At the optB88-vdW level, MgZnSn (space group P63/mmc) (remark: doubtful) shows a DOS within ~0.2 eV of E_F of 0.357 states/eV per atom.

At the DFT-PBEsol level, Cs2LiWF6 (space group Fm-3m, no. 225) shows a DOS within ~0.2 eV of E_F of 1.584 states/eV per atom, a Hill shear modulus of 6.88 GPa, an aggregate Young's modulus Y (VRH) of 19.58 GPa, an elastic stiffness c11 of 44.76 GPa, an elastic stiffness c12 of 40.58 GPa and an elastic stiffness c44 of 14.39 GPa.

According to GW (G₀W₀@PBE), rock-salt HfC (+1% (111) biaxial strain) has a DOS within ~0.2 eV of E_F of 0.126 states/eV per atom.

According to DFT-r2SCAN, Sb4AlNAs4 (space group I-4) (+0.5% uniaxial strain along [110]) has a DOS within ~0.2 eV of E_F of 0.072 states/eV per atom, a strain-induced change in total energy of 0.072 meV atom⁻¹ and a σ_uniaxial (tensile > 0) of 0.192 GPa.

At the DFT (LDA) level, Nb2Cr3Mo (space group R-3m) (+1% biaxial strain in the (0001) plane, other dimensions held) shows a DOS within ~0.2 eV of E_F of 1.275 states/eV per atom.

At the DFT (LDA) level, ε1-Cu3Ge (-1.5% (001) biaxial strain) shows a DOS within ~0.2 eV of E_F of 0.282 states/eV per atom.

At the DFT (LDA) level, SrPdRhGe2 (space group I-4m2, no. 119) shows a DOS within ~0.2 eV of E_F of 0.660 states/eV per atom.

According to TM, La2Ir2Ni (space group Immm) has a DOS within ~0.2 eV of E_F of 0.513 states/eV per atom.

According to DFT-PBEsol, GePb3C3Sn (space group R3m, no. 160) has a DOS within ~0.2 eV of E_F of 0.405 states/eV per atom, an elastic stiffness c11 of 127.5 GPa, an elastic stiffness c12 of 51.13 GPa, an elastic stiffness c13 of 51.31 GPa, an elastic stiffness c33 of 76.94 GPa and an elastic stiffness c44 of 0.20 GPa.

At the DFT-PBEsol level, ScHfTi2P2 (space group I4mm, no. 107) shows a DOS within ~0.2 eV of E_F of 0.715 states/eV per atom, a Hill shear modulus of 88.43 GPa, an aggregate Young's modulus Y (VRH) of 220.6 GPa, an elastic stiffness c11 of 218.6 GPa, an elastic stiffness c12 of 126.8 GPa and an elastic stiffness c13 of 78.93 GPa.

At the DFT-r2SCAN level, FeNi2Te4 (space group C2/m, no. 12) (+1% (001) biaxial strain) shows a DOS within ~0.2 eV of E_F of 0.706 states/eV per atom, a strain-induced change in total energy of 1.971 meV atom⁻¹ and a mean biaxial stress (tension positive) of 1.566 GPa.

At the DFT-HSE06 level, HfPdCuIn (space group F-43m) (+4.5% biaxial strain in the (110) plane, other dimensions held) shows a DOS within ~0.2 eV of E_F of 0.322 states/eV per atom, a Fermi velocity averaged over the Fermi surface of 5.995 10⁵ m/s, a strain-induced change in total energy of 60.55 meV atom⁻¹ and a mean biaxial stress (tension positive) of 11.28 GPa.

At the optB86b-vdW level, CaNiGa6 (space group P4/mmm, no. 123) (in the CaAuGa6 lattice) shows a DOS within ~0.2 eV of E_F of 0.389 states/eV per atom.

According to DFT-r2SCAN, HfTiCSb (space group P-6m2) (on the lattice of HfZrCSb) has a DOS within ~0.2 eV of E_F of 0.611 states/eV per atom.

At the DFT-HSE06 level, Sc3Bi2Se (space group Immm, no. 71) (in the Sc3Sb2Se lattice) shows a DOS within ~0.2 eV of E_F of 0.313 states/eV per atom.

According to DFT (LDA), IrPt2 (space group P-3m1, no. 164) has a DOS within ~0.2 eV of E_F of 1.458 states/eV per atom and a Fermi velocity averaged over the Fermi surface of 4.089 10⁵ m/s.